Compound, Space group, Case, observed, Functional, Remark, Result
Mg3N4SnSr, Cm, -, -, GGA-PBEsol, -, θ_D^el 459.9 K
C3MoNbTa2, R3m, -, -, HSE, -, electronic density of states near the Fermi level (within about 0.4 eV) 0.351 states/eV per atom
Hg2In3Li3S2Se6, P1, -, -, HSE, -, calculated band gap E_g 1.87 eV
HfRhScZn(110) surface, P4mm, 6.9 Å thick film, -, HSE, doubtful: it includes the strain energy of another functional's geometry, surface energy σ 1.58 J/m2
TaNbW4, P-3m1, -, -, MACE-MPA-0 (machine-learned potential), without LO-TO splitting, highest optical phonon frequency at Γ 248 1/cm
MgTe5Y4(100) surface, I4/m, 9.6 Å thick film, -, PET-OMat-S (machine-learned potential), -, surface energy σ 0.35 J/m2
CaGa4, P-1, "neutral Ga vacancy (site 2 of 2), 25-atom cell", -, r2SCAN+SOC, -, electronic density of states near the Fermi level (within about 0.4 eV) 0.291 states/eV per atom
tavorite-type FeHO5S, C2/c, -, "FeHO5S (Pnma): ordered moment 4.55 μB (for Fe, 4.2 K, neutron powder diffraction)", LDA+U, not the ground state, largest local magnetic moment (spin contribution) 4.413 μB
Se3TeZn4, I4mm, -, -, r2SCAN+rVV10, -, average electron effective mass 0.32 m_e
Na2CdSTe, P3m1, "(11-20) surface, 11.4 Å film", -, r²SCAN, -, conduction band minimum below the vacuum level 2.78 eV
BiF6Fr2, -, "film with its surfaces parallel to the (10-11) planes, thickness: approx. 8 Å, indexing: ordered cell", -, HSE, -, electronic density of states near the Fermi level (within about 0.2 eV) 0.541 states/eV per atom
HfIrPdSc(110) surface, F-43m, 11.5 Å thick film, -, HSE, -, electronic density of states near the Fermi level (within about 0.2 eV) 0.434 states/eV per atom
MgO4Zn3(010) surface, Cmcm, 7.8 Å thick film, -, vdW-DF2, -, conduction band minimum below the vacuum level 4.86 eV
BaAgAlGe2, I-4m2, "neutral Ge-on-Al antisite, 25-atom cell", -, HSE, -, electronic density of states near the Fermi level (within about 0.4 eV) 0.265 states/eV per atom
CuInSc, P63/mmc, "Nb_Sc center, substitution level 1/12", -, r²SCAN, -, electronic density of states near the Fermi level (within about 0.4 eV) 0.577 states/eV per atom
S3Se5Ta2W2, Pm, "neutral V_Ta center (site 1 of 2), 24 atoms/cell", -, TM, -, electronic density of states near the Fermi level (within about 0.4 eV) 0.243 states/eV per atom
Mg3Zn8Ga, Cm, "neutral B interstitial, 36-atom cell", -, HSE, -, electronic density of states near the Fermi level (within about 0.4 eV) 0.237 states/eV per atom
BaCaPb(101) surface, P4/nmm, 4.4 Å thick film, -, HSE, -, conduction band minimum below the vacuum level 2.14 eV
Al6Co3NiW6, P-6, -, -, HSE, doubtful: it includes the strain energy of another functional's geometry, excess enthalpy over a mechanical mixture of P-62m W3Co2Al3 and P-62m W3Ni2Al3 1.737 meV per atom
AlBaGa3(100) surface, I4mm, 6.8 Å thick film, -, r2SCAN+SOC, -, electronic density of states near the Fermi level (within about 0.2 eV) 0.551 states/eV per atom
Ni3Sn, P63/mmc, "Fe substituting for Sn, 1 in 6", -, r²SCAN, -, electronic density of states near the Fermi level (within about 0.4 eV) 0.824 states/eV per atom; DOS spin polarization near E_F -28.15 %; total magnetization of the cell 6.255 μB; largest local magnetic moment (spin contribution) 3.393 μB
Ir2InGa, P4/mmm, -, -, HSE, -, electronic density of states near the Fermi level (within about 0.4 eV) 0.250 states/eV per atom
Sc4SbTe3, I4/mmm, "(100) surface, 5.8 Å film", -, SevenNet-l3i5 (machine-learned potential), -, surface energy σ 0.27 J/m2
Ga6LaNiPt3, P-6m2, -, -, r²SCAN, -, bulk modulus B_0 139 GPa